* Pd$_4$Sn$_7$Sr$_3$ [P$\bar{1}$]: rMS-RPBEl average DOS within approximately ±0.4 eV of the Fermi level 0.442 states/eV per atom
* AgAl$_9$CuPt [P4mm], gallium-for-aluminum substitution (site 9 of 9), 1-in-36 replacement: r²SCAN lattice parameter a 2.812 Å, c-axis length 23.35 Å, mean dopant–neighbour distance over the 12 closest atoms 2.848 Å, volume change per atom 0.020 %
* tetragonal zircon bismuth vanadium tetraoxide [I4$_1$/amd], (100)-oriented surface, t$_{film}$ = 11.0 Å: r²SCAN electron affinity (EA) 4.88 eV
* Ge$_3$La$_2$Pt$_2$ [P2$_1$/m]: r²SCAN lattice parameter a 4.417 Å, b 7.128 Å, c-axis length 9.629 Å
* Nb$_2$Ta$_5$ [I4/mmm], (101)-oriented surface, t$_{film}$ = 9.7 Å: r²SCAN average DOS within approximately ±0.2 eV of the Fermi level 1.005 states/eV per atom
* CsCl-type iron monosilicide, zinc-for-silicon substitution, 1-in-16 replacement: LDA (remark: doubtful: the average over energy may be far from the value at the Fermi level itself, and can even change the other way) average DOS within approximately ±0.4 eV of the Fermi level 0.286 states/eV per atom
* lithium hexafluoroplumbate(IV) (Li$_2$PbF$_6$) [R3], magnesium-for-lithium substitution (site 1 of 2), 1-in-8 replacement: r²SCAN lattice parameter a 5.314 Å, c-axis length 13.86 Å, mean dopant–neighbour distance over the 6 closest atoms 1.991 Å, volume change per atom 1.727 %
* AgAu [P$\bar{3}$m1]: r²SCAN lattice parameter a 2.880 Å, c-axis length 9.687 Å, crystallographic density D$_x$ 14.55 g/cm³, average distance from each atom to its closest neighbor 2.880 Å, smallest interatomic separation 2.880 Å
* Au$_9$CuIn$_2$ [P4/mmm], cobalt-for-gold substitution (site 4 of 4), 1-in-18 replacement: AM05 (remark: doubtful: it includes the strain energy of another functional's geometry) energy of substitution 1.08 eV
* SrMg2PtIn [I4mm], (100) surface, 6.6 Å film: r²SCAN average distance from each atom to its closest neighbor 2.774 Å, geometric slab thickness excluding atomic radii 4.664 Å, smallest interatomic separation 2.583 Å
* AgCsS$_3$Te [P2$_1$/c]: HSE06 calculated bandgap energy 2.60 eV; vs measured: AgCsS3Te (β-KAgTeS3 type): band gap 2.4 eV
* Ca$_2$O$_8$Zr$_3$ [C2/m], (100)-oriented surface, t$_{film}$ = 5.2 Å: LDA valence band maximum below the vacuum level 4.29 eV
* CaS$_3$SeSr [Aem2]: PBEsol directionally averaged hole effective mass (harmonic mean) 0.451 m_e, polycrystalline shear modulus in the Voigt-Reuss-Hill approximation 32.23 GPa, E$_{VRH}$ 80.93 GPa, maximum zone-centre phonon frequency ω$_{max}$ of the modelled cell 453.6 cm^-1, E$_{mix}$ (ref. SrCaSe$_4$ and SrCaS$_4$, both P4/nbm) 13.77 meV/atom, VRH Poisson's ratio 0.256
* BiCuSr [P4/nmm]: PBEsol+D3 (remark: doubtful: it includes the strain energy of another functional's geometry) formation energy -0.48 eV/atom
* In$_2$IrMg$_4$Pd [P$\bar{6}$m2]: PBEsol average DOS within approximately ±0.2 eV of the Fermi level 0.491 states/eV per atom, polycrystalline shear modulus in the Voigt-Reuss-Hill approximation 28.53 GPa, E$_{VRH}$ 76.96 GPa, elastic tensor component C$_{11}$ 145.8 GPa, elastic tensor component C$_{12}$ 97.75 GPa, elastic tensor component C$_{13}$ 40.33 GPa
* N$_8$Sc$_5$Ti$_3$ [R$\bar{3}$m]: WC average DOS within approximately ±0.4 eV of the Fermi level 0.267 states/eV per atom